{"formula": "NiAl(110) with 4.3 F per square nanometre adsorbed on its terrace", "case": "etch step *NiF + *F → NiF2(g) (the Ni is an adatom, and takes F from the terrace), in-plane supercell area: 0.92 nm2", "xc": "r2SCAN+rVV10", "remark": "not checked against measurements", "ΔE_rxn before desorption of the products [eV]": -0.10, "reaction energy to the adsorbed product in its most stable configuration found [eV]": -0.34}
{"formula": "the reaction C2H4* → CH2CH* + H* on Rh(211)", "xc": "harmonic transition-state theory on optB88-vdW//rev-vdW-DF2", "remark": "the same calculation in rev-vdW-DF2 missed its lab check on barriers", "base-10 logarithm of the forward reaction rate constant in s⁻¹ at 200 °C": 8.8, "base-10 logarithm of the forward reaction rate constant in s⁻¹ at 300 °C": 9.6, "base-10 logarithm of the forward reaction rate constant in s⁻¹ at 400 °C": 10.1, "300 °C reverse rate constant per site at unit coverages, log10(k/s⁻¹)": 8.8, "log10 of the fraction of gas-phase collisions with the surface that lead to reaction at 300 °C": 0.0}
{"formula": "beta-Si3N4", "sg": "P63/m", "case": "C on N's site next to interstitial H, charge -1, spin 1/2, on the N site with 3 Si at a mean 1.74 Å, about Cs symmetry, nucleus: Si with 4 N at 1.71 to 1.73 Å, 3.11 Å from the atom with the most spin, mean of 2 alike", "xc": "HSE", "remark": "this charge is never the stable one", "spin density integrated over the atom's Voronoi cell [electrons]": 0.023, "s-orbital spin population in the atom's PAW sphere [electrons]": 0.009, "net p-electron spin within the atom's projector augmented-wave sphere [electrons]": 0.011, "d-orbital spin population in the atom's PAW sphere [electrons]": 0.001}
{"formula": "single Sb atom on free-standing ML 1H-WS2 with one empty S column", "xc": "r2SCAN+rVV10", "remark": "not checked against measurements", "cross-layer diffusion barrier starting at the landing site [eV]": 4.37}